Crystal; Space group; System; Method; Remark; Result
monoclinic hafnium oxide; -; In incorporated on the Hf sublattice paired with Lu incorporated on the Hf sublattice (In_Hf–Lu_Hf), charge -1, spin 1/2, about C1 symmetry, nucleus: O with 2 Hf at 2.01 to 2.03 Å and 1 Lu at 2.25 Å, 2.79 Å from the atom with the most spin; PBEsol on HSE06 geometries; this charge is never the stable one; "¹⁷O hyperfine coupling (Axx + Ayy + Azz)/3 -2.75 MHz; A_dip(¹⁷O) (A∥ = A_iso + 2A_dip) -9.01 MHz; ¹⁷O CQ 1.18 MHz; local spin population from Voronoi analysis 0.057 electrons"
magnesium oxide (MgO); -; F incorporated on the O sublattice paired with Ti incorporated on the Mg sublattice (F_O–Ti_Mg), charge 0, spin 3/2, about Cs symmetry, nucleus: O with 5 Mg at 2.00 to 2.11 Å and 1 Ti at 2.22 Å, 2.22 Å from the atom with the most spin, mean of 2 alike; DD-PBE0 on HSE06 geometries; -; "¹⁷O hyperfine coupling (Axx + Ayy + Azz)/3 -6.64 MHz; A_dip(¹⁷O) (A∥ = A_iso + 2A_dip) 1.59 MHz; ¹⁷O CQ -0.17 MHz; local spin population from Voronoi analysis 0.083 electrons"
beta-gallium oxide; #12; Li incorporated on the Ga sublattice paired with Zr incorporated on the Ga sublattice (Li_Ga–Zr_Ga), charge 0, spin 1/2, on the Ga site with 4 O at a mean 1.84 Å and the Ga site with 6 O at a mean 2.00 Å, about C1 symmetry, nucleus: O with 3 Ga at 1.85 to 2.00 Å, 2.49 Å from the atom with the most spin; HSE06; -; "¹⁷O hyperfine coupling (Axx + Ayy + Azz)/3 -34.5 MHz; A_dip(¹⁷O) (A∥ = A_iso + 2A_dip) -23.6 MHz; ¹⁷O CQ 3.36 MHz; electric field gradient asymmetry parameter 0.11; local spin population from Voronoi analysis 0.133 electrons; spin-up minus spin-down s occupation in the atom's PAW sphere 0.005 electrons"
monoclinic zirconia; -; Hf incorporated on the Zr sublattice paired with Ti incorporated on the Zr sublattice (Hf_Zr–Ti_Zr), charge -2, spin 1, about C1 symmetry, nucleus: O with 2 Zr at 2.11 to 2.23 Å, 1 Hf at 2.15 Å and 1 Ti at 2.25 Å, 2.25 Å from the atom with the most spin; HSE06; -; "¹⁷O hyperfine coupling (Axx + Ayy + Azz)/3 1.37 MHz; A_dip(¹⁷O) (A∥ = A_iso + 2A_dip) -1.32 MHz; ¹⁷O CQ 0.38 MHz; electric field gradient asymmetry parameter 0.35; local spin population from Voronoi analysis 0.038 electrons; p-projected spin magnetization within the atom's PAW sphere 0.003 electrons"
HZO (HfZrO4); #7; Y incorporated on the Hf sublattice (Y_Hf), polar orthorhombic phase, Hf and Zr in alternate (001) planes, charge 0, spin 1/2, about C1 symmetry, nucleus: O with 2 Hf at 2.13 to 2.21 Å, 1 Zr at 2.29 Å and 1 O at 2.36 Å, with the most spin; r²SCAN on HSE06 geometries; "a lower, rearranged state exists; the defect's images may have set the spin's place; in a test radical the isotropic part was over 25% off the all-electron value"; "¹⁷O hyperfine coupling (Axx + Ayy + Azz)/3 -78.6 MHz; A_dip(¹⁷O) (A∥ = A_iso + 2A_dip) -86.3 MHz"
hexagonal La2O3; P-3m1; Fe on La's site, charge +1, spin 3, about Cs symmetry, nucleus: O with 1 Fe at 1.92 Å and 3 La at 2.37 Å, 1.92 Å from the atom with the most spin; HSE06; -; "¹⁷O hyperfine coupling (Axx + Ayy + Azz)/3 -10.0 MHz; A_dip(¹⁷O) (A∥ = A_iso + 2A_dip) -2.43 MHz; ¹⁷O CQ -2.14 MHz; electric field gradient asymmetry parameter 0.02; local spin population from Voronoi analysis 0.188 electrons; spin-up minus spin-down s occupation in the atom's PAW sphere 0.008 electrons"
alpha-Al2O3; R-3c; Ga on Al's site next to Mg on Al's site, charge +1, spin 1, about C1 symmetry, nucleus: O with 4 Al at 1.88 to 2.05 Å, 7.2 Å from the atom with the most spin; DD-PBE0 on HSE06 geometries; -; "¹⁷O hyperfine coupling (Axx + Ayy + Azz)/3 -12.5 MHz; A_dip(¹⁷O) (A∥ = A_iso + 2A_dip) -13.7 MHz; local spin population from Voronoi analysis 0.157 electrons"
cubic yttrium oxide; -; N incorporated on the O sublattice paired with N incorporated on the O sublattice (N_O–N_O), charge +1, spin 1/2, about C2 symmetry, nucleus: O with 4 Y at 2.25 to 2.32 Å, 3.56 Å from the atom with the most spin, mean of 2 alike; HSE06; -; "¹⁷O hyperfine coupling (Axx + Ayy + Azz)/3 -0.24 MHz; A_dip(¹⁷O) (A∥ = A_iso + 2A_dip) 0.37 MHz; ¹⁷O CQ -0.59 MHz; electric field gradient asymmetry parameter 0.59; local spin population from Voronoi analysis 0.002 electrons; p-projected spin magnetization within the atom's PAW sphere 0.001 electrons"